{"formula": "amorphous form of Ga₂O₃", "case": "O atom (bonded to 3 Ga; to 2 Ga without the defect; 2.72 Å from the defect) at an O vacancy with one H 3.0 Å away (charge -1; as H on metal; the missing O was bonded to 3 Ga; the metals nearest to the vacant site are Ga at 1.5 Å, Ga at 1.8 Å, Ga at 2.3 Å, Ga at 3.2 Å and Ga at 3.5 Å)", "xc": "LAK on r2SCAN geometries", "remark": "such values missed their lab check; a learned potential made the glass; metals trap two of the electrons", "¹⁷O NMR quadrupolar coupling parameter C_Q [MHz]": 4.18}
{"formula": "a-In–Ga–Zn–O with cation ratio In:Ga:Zn = 1:3:2", "case": "O atom (bonded to 1 In, 1 Ga and 1 Zn; 2.97 Å from the defect) at an O vacancy holding one H (charge -1; as H on metal; the missing O was bonded to 2 In, 1 Ga and 1 Zn; nearest metals Ga at 2.1 Å, In at 2.2 Å, Zn at 2.2 Å, In at 2.4 Å and Zn at 3.2 Å)", "xc": "LAK on r2SCAN geometries", "remark": "such values missed their lab check; a learned potential made the glass; it may ionize in a larger cell; metals trap two of the electrons, and in HSE06 such forms are almost never as stable as charge +1", "¹⁷O NMR quadrupolar coupling parameter C_Q [MHz]": 4.34}
{"formula": "a-In–Ga–Zn–O with cation ratio In:Ga:Zn = 1:1:2", "case": "O atom (bonded to 1 In, 1 Ga and 2 Zn at 1.87 to 2.18 Å), defect-free, melt-quenched sample 7", "xc": "DFT-r2SCAN", "remark": "such values missed their lab check; a learned potential made the glass", "¹⁷O NMR quadrupolar coupling parameter C_Q [MHz]": -3.05, "quadrupolar asymmetry parameter η_Q": 0.57}
{"formula": "amorphous ternary oxide containing indium and zinc in a mole ratio of 5 to 1", "case": "O atom (bonded to 3 In; 3.52 Å from the defect) at an O vacancy (charge +2; the missing O was bonded to 2 In and 1 Zn; nearest metals Zn at 2.3 Å, In at 2.3 Å, In at 2.5 Å, Zn at 3.0 Å and Zn at 3.1 Å)", "xc": "DFT-r2SCAN", "remark": "such values missed their lab check; a learned potential made the glass", "¹⁷O NMR quadrupolar coupling parameter C_Q [MHz]": 4.97, "quadrupolar asymmetry parameter η_Q": 0.60}